DFT results

SrPdH6 in R-3m, uniaxial ε_[0001] = -2.25%, ε⊥ = 0 | TPSS | computed band gap 2.12 eV
LaCoSi in I41md | PBEsol | computed band gap 0.00 eV
Zr3Ru3Ir3AlIn2 in Imm2 | optB86b-vdW | computed band gap 0.00 eV
ordered MgS0.6Se0.2Te0.2 in Imm2, external pressure of 2 GPa | r2SCAN0 | computed band gap 3.62 eV